DFT results

Calculations on MoO2Cl2 on Mo3Si(110) with Si termination and an Cl precoverage of 7.4 per nm² (cell cross-section 1.35 nm^2) with rev-vdW-DF2 (remark: the layer rearranges into a higher form than its reference, and a lower one may exist) yield a longest Mo-Cl bond length within the adsorbate of 2.56 Å and a longest Mo-O bond length within the adsorbate of 2.08 Å.